Computed values

## amorphous SiO₂ with one OH group per six Si atoms (Si₃₆O₇₅H₆ model), reaction Si-O + HF → Si-F + H-O of one molecule with one Si-O bond, one 1.62 Å bond taken as typical, in a 142° Si–O–Si linkage with 4 O on the attacked Si and 2 Si on the leaving-group O, on reaching the transition state
r2SCAN+rVV10 results
remark: the glass is a bond-switching model
Bader effective charge of the Si being attacked: 3.26 e
leaving O Bader charge: -1.56 e
net Bader charge on the reacting molecule's F: -0.81 e
Bader charge on the transferred H atom: 0.69 e